Compound & Symmetry & Functional & Result \\
\hline
Sr$_{2}$VO(AsO$_{4}$)$_{2}$ & #9 & r²SCAN+U & m$_{e}$* 3.50 m_e \\
CsRbAuSb & P21/m & r²SCAN+rVV10 & electron effective mass for density of states calculations 0.57 m_e; conduction band effective density of states N$_{c}$ at 300 K 1.1e+19 cm^-3; ΔE to next CB 0.46 eV; hole effective mass 2.1 m_e; valence-band density-of-states effective mass 2.5 m_e; effective valence band density of states (300 K) 1e+20 cm^-3 \\
Li$_{3}$BiMg$_{2}$O$_{6}$ & #12 & DFT-HSE06 & theoretical direct gap E$_{g}$^dir 3.92 eV; theoretical energy gap including spin-orbit interaction 3.75 eV; theoretical smallest direct gap including spin–orbit coupling (SOC) 3.95 eV \\
C$_{9}$H$_{9}$BrCuN$_{5}$ & #2 & r²SCAN+rVV10 & abs(C$_{Q}$) for Br 142 MHz; highest NQR transition frequency for Br 71.6 MHz \\